DFT results

When AuF5Li2 [I4/mcm, #140] is calculated with hybrid DFT (HSE06), the net moment is 0.00 μB/atom.
When CuLaO6Tc2 [R32, #155] is calculated with DFT (r2SCAN), the computed least direct gap is 0.88 eV.
We ran DFT (r2SCAN) on MnNb3P4 [P-3m1, #164] and found that its energy of formation is -0.94 eV/atom.
We ran r²SCAN+U on NiO5RhV [C2/c, #15] and found that its net moment is 0.00 μB/atom.
When ordered TiI1.5Cl1.5 [Cm, #8] is calculated with r²SCAN+U, the volume is 33.6 Å³/atom.
We ran DFT (r2SCAN) on N2NiSi [I212121, #24] and found that its energy of formation is -0.61 eV/atom.
When MnOs4Ti2V [I4/mmm, #139] is calculated with DFT (r2SCAN), the shear modulus is 150 GPa and the Young's modulus is 379 GPa.
When F3KPd [Pm-3m, #221] is calculated with hybrid DFT (HSE06), the volume is 15.8 Å³/atom.